aqueous [Zr(C2H5O2)(OH)(H2O)5]²⁺, distorted capped octahedral, singlet, ligand bound by 1 alcohol O, protonated at alcohol O; ligand, in any protonation state: ethylene glycol
functional: B3LYP-D4/C-PCM with no outer waters
bond length from Zr to the ligand's alcohol O: 1.934 Å
bond length from Zr to hydroxide: 1.990 Å
shortest bond length from Zr to water: 2.307 Å
longest bond length from Zr to water: 2.464 Å

MoO2Br2 on Al/Mo(110) at an Al precoverage of 14.3 atoms/nm², simulation cell of 1.12 nm² in the surface plane
functional: rev-vdW-DF2
remark: an adsorbed state may be short-lived; it may split as it lands
net Bader charge on the adsorbate: -3.73 e
work function change on adsorption: -0.01 eV
highest harmonic wavenumber of the adsorbate: 590 cm-1

AlN (aluminum nitride), Sc_{Al}–Sc_{Al} complex, minimum-energy configuration at every charge state
functional: DD-r2SCAN
remark: its two charges lie on unlike sites or axes; not checked against measurements
transition level above valence band (0/-1): 5.75 eV
pressure coefficient of the transition level's height above the valence band (0/-1): 17 meV/GPa
pressure coefficient of the transition level's depth below the conduction band (0/-1): 27 meV/GPa

α-cristobalite SiO2(101) with 4.9 single silanols per nm², Si atom (in C3H9ClSbSiTe; bonded to 3 C and Te) of the adsorbed product of the step O-SbCl2* + Te(SiMe3)2 → O-SbCl(Te(SiMe3))* + SiMe3Cl (earlier: SbCl3 binds at O-H and loses Cl as HCl), coverage 0.61 per nm²
functional: r2SCAN on r2SCAN+rVV10 geometries
remark: the product may have lower forms
Bader charge of Si (ground state): 2.52 e

amorphous In-Ga-Zn oxide (In:Ga:Zn = 1:1:4), O atom (bonded to 1 In, 1 Ga and 2 Zn; 3.22 Å from the defect) at an O vacancy (charge 0; the missing O was bonded to 2 Ga and 2 Zn; nearest metals Ga at 1.5 Å, Ga at 1.6 Å, Zn at 2.5 Å, Zn at 2.8 Å and Zn at 3.3 Å)
functional: r2SCAN meta-GGA
remark: such values missed their lab check; a learned potential made the glass; includes a lasting rearrangement of the glass
quadrupole coupling C_Q of ¹⁷O: -2.88 MHz
field-gradient asymmetry η: 0.55

O dangling bond (backed by one Hf) with added H near the interface of amorphous HfO2 on monolayer WSe2, 1.3 Å from interface 1 on the amorphous HfO2 side
functional: HISS
remark: one site in one model; includes a wider rearrangement of the stack; the defect moves or rebonds away from this site; a lower structure may be missing; not checked against measurements
binding energy (positive if bound) relative to a free H atom (Fermi level at the VBM of monolayer WSe2): 5.08 eV

vacancy of In beside an adatom of H in free-standing monolayer InSe
functional: HSE06 hybrid DFT
remark: one charge is never the lowest in HSE06 (negative U); such values missed their lab check
transition level above valence band (+1/0): 0.09 eV
transition level below conduction band (+1/0): 2.18 eV
transition level relative to the vacuum level (+1/0): -6.35 eV

Ni in place of one Si atom 0.5 Å below the Si/Ti-terminated C54-TiSi2(131) surface, axes a < b < c, Ni relaxes off the site
functional: r2SCAN+rVV10 on rescaled rev-vdW-DF2 geometries
remark: the same calculation in rev-vdW-DF2 missed its lab check on pure metals; metastable, as a structure with a displaced host atom lies lower
substitution energy (Ni taken from ferromagnetic solid Ni, Si returned to solid Si): 0.43 eV
segregation energy (from the like site 4.6 Å deep, negative if this site is favored): -0.82 eV

zinc blende AlN co-doped with 16.7% Be and 16.7% Sn on the cation sites, stress-free, Al32Be8Sn8N48 SQS supercell, one configuration
functional: r2SCAN+rVV10
effective coordination number of N: 3.9
mean bond length of N: 1.900 Å

reaction Rh(cod)(Cp)* → Rh(cyclo[CH2CH2CHCHCH2CHCHCH])(Cp)* + H* on Rh(211) precovered with 7.3 CO per nm², 1.78 nm² cell, cod: 1,5-cyclooctadiene
functional: harmonic transition-state theory on r2SCAN+rVV10//rev-vdW-DF2
remark: the same calculation in rev-vdW-DF2 missed its lab check on clean surfaces' barriers; the barrier may be far too high, as the path may not begin at the reactant's lowest pose; the slab's lower magnetic state isn't used; may be too fast, as any rise to the separated fragments isn't counted
log10 of the reaction probability per collision from the gas (300 °C, if the layer doesn't block it): 0.0

In_Pd substitutional defect in amorphous Pd80Si20, arithmetic mean over sites
functional: r2SCAN meta-GGA
remark: not checked against measurements; a learned potential made the glass
substitution energy (against bulk In and bulk Pd): -0.19 eV

AlGaSb2 [P-4m2], Ti_{i}, atomically ordered alloy
functional: r2SCAN+rVV10 with HSE06 band edges
remark: a lower state may be missing; a charge may not be stable
zero phonon line (electron capture at charge +2): 0.91 eV
relaxation energy (electron capture at charge +2): 0.06 eV
emission width at 300 K (electron capture at charge +2): 0.13 eV

am-Ta2O5 with a surface OH concentration of 4.7 per nm², Hf atom (in C6H17HfN2O; bonded to 2 N and O, and to 2 O of the surface) of the adsorbed product of the step O-Hf(NEtMe)3* + H2O → O-Hf(NEtMe)2(OH)* + HNEtMe (earlier: Hf(NEtMe)4 binds at O-H and loses NEtMe as HNEtMe), coverage = 0.79/nm2
functional: r2SCAN on r2SCAN+rVV10 geometries
remark: one small patch, and a learned potential made the glass; the surface is metastable, as it has a lower form; the product may have lower forms
Bader charge of Hf (ground state): 2.49 e
Bader charge of Hf (with the core hole, counting its charge): 2.56 e
adsorbate's gain of Bader electrons with the core hole (which overstates the charge transfer): 0.26

initially bare HfN(100), after adsorbing 7.4 F per nm², removal of one surface atom as HfF4(g), 0.81 nm² cell
functional: RPBE//r2SCAN+rVV10
remark: not checked against measurements; an upper bound; r2SCAN+rVV10's magnetism here may be an artefact
removal energy (at the easiest site found, with any ligands taken from the surface): 2.81 eV

pristine InP(110) surface, etch step CH3Cl(g) → CH3 (on 1 P) + Cl (on 1 In) (CH3Cl breaking its C-Cl bond), lateral cell area of 1.47 nm²
functional: ωB97M-V//r2SCAN+rVV10
remark: not checked against measurements
activation barrier (from the adsorbed state): 0.81 eV
transition-state energy (relative to the separated reactants): 0.20 eV
reverse barrier: 2.01 eV

In-Zn-O in the amorphous phase (In:Zn at. ratio 2:1), O atom (bonded to 4 In; 3.22 Å from the defect) at interstitial H (charge -1; as a hydroxyl; nearest metals Zn at 2.5 Å, In at 2.5 Å, Zn at 2.5 Å, In at 2.9 Å and Zn at 3.1 Å)
functional: r2SCAN meta-GGA
remark: such values missed their lab check; a learned potential made the glass; it may ionize in a larger cell; metals trap two of the electrons, and in HSE06 such forms are almost never as stable as charge +1
quadrupole coupling C_Q of ¹⁷O: -2.50 MHz
field-gradient asymmetry η: 0.59